{"formula": "Fe6Ni5Pt", "sg": "Cmmm", "xc": "r2SCAN meta-GGA", "volume [Å³/atom]": 12}
{"formula": "CaMg2FeH8", "sg": "P-3m1", "xc": "r2SCAN meta-GGA", "gap slope with pressure [meV/GPa]": 20.8, "calculated gap slope with log volume [eV]": -1.23, "calculated least direct gap slope with log volume [eV]": -1.44, "hydrostatic bulk modulus [GPa]": 59.2}
{"formula": "Sc3Rh4Bi", "sg": "R-3m", "xc": "r2SCAN meta-GGA", "volume [Å³/atom]": 17}
{"formula": "Y2Cu2O2TeSe", "sg": "P4mm", "xc": "r2SCAN meta-GGA", "electrons per atom (filled shells, Te 5s)": 1.7, "band centre from the valence band top (filled shells, Te 5s) [eV]": -11.75, "electrons per atom (filled shells, Te 5p)": 4.8, "band centre from the valence band top (filled shells, Te 5p) [eV]": -3.19, "electrons per atom (filled shells, Se 4p)": 4.9, "band centre from the valence band top (filled shells, Se 4p) [eV]": -4.04}
{"formula": "La2Cu3", "sg": "Cmcm", "xc": "r2SCAN meta-GGA", "elastic constant (C44) [GPa]": 11.8, "elastic constant (C55) [GPa]": 16.2, "elastic constant (C66) [GPa]": 14.2}
{"formula": "Y2PdSi", "sg": "Amm2", "xc": "r2SCAN meta-GGA", "elastic constant (C11) [GPa]": 131, "elastic constant (C12) [GPa]": 74.3, "elastic constant (C13) [GPa]": 63.4, "elastic constant (C22) [GPa]": 120, "elastic constant (C23) [GPa]": 58.7, "elastic constant (C33) [GPa]": 136}
{"formula": "HfFe5", "sg": "F-43m", "xc": "r2SCAN meta-GGA", "states at Fermi level with spin-orbit coupling [per eV per atom]": 0.38, "cohesive energy with spin-orbit coupling [eV/atom]": 4.98}
{"formula": "TiPd6Al", "sg": "P4/mmm", "xc": "r2SCAN meta-GGA", "permittivity at 633 nm (ε1)": 5.9, "permittivity at 633 nm (ε2)": 46}
{"formula": "Ag4InGa2", "sg": "Cmmm", "xc": "r2SCAN meta-GGA", "electrons per atom (filled shells, Ga 4s)": 1.4, "band centre from the Fermi level (filled shells, Ga 4s) [eV]": -6.30, "electrons per atom (filled shells, Ga 4p)": 2.3, "band centre from the Fermi level (filled shells, Ga 4p) [eV]": -3.36}
{"formula": "SrMg2CoGa", "sg": "P4/mmm", "xc": "r2SCAN meta-GGA", "interband ε2 (3 eV)": 16, "interband ε2 (5 eV)": 5.1}
{"formula": "YSc5Sb6", "sg": "C2/m", "xc": "r2SCAN+rVV10", "states at the Fermi level per eV per atom of its element (Y 4d)": 0.18, "states at the Fermi level per eV per atom of its element (Sc 3d)": 0.19, "states at the Fermi level per eV per atom of its element (Sb 5s)": 0.001, "states at the Fermi level per eV per atom of its element (Sb 5p)": 0.082}
{"formula": "Cs3Tm3PuS8", "sg": "R-3m", "xc": "r2SCAN+rVV10", "electrons per atom (filled shells, S 3p)": 4.8, "band centre from the valence band top (filled shells, S 3p) [eV]": -1.78}
{"formula": "Y6InGe2Te3", "sg": "C2/m", "xc": "r2SCAN+rVV10", "states at the Fermi level [per eV per atom]": 0.32}
{"formula": "NiAsO3", "sg": "P1", "xc": "r2SCAN+U", "gap slope with pressure [meV/GPa]": 1.8, "calculated gap slope with log volume [eV]": -0.16, "calculated least direct gap slope with log volume [eV]": -1.44, "log moment slope with log volume": 0.03, "hydrostatic bulk modulus [GPa]": 89.5}
{"formula": "TlGaBr4", "sg": "P21/c", "xc": "r2SCAN+rVV10", "nearest neighbours (Ga–Br) [Å]": 2.33, "nearest neighbours (Tl–Br) [Å]": 3.31}
{"formula": "CrBe12", "sg": "I4/mmm", "lab value": "Curie temperature 50 K (approximate)", "xc": "r2SCAN meta-GGA", "Curie temperature [K]": 968, "mean field temperature [K]": 1270, "Curie Weiss temperature [K]": 1270, "magnon bandwidth [meV]": 548}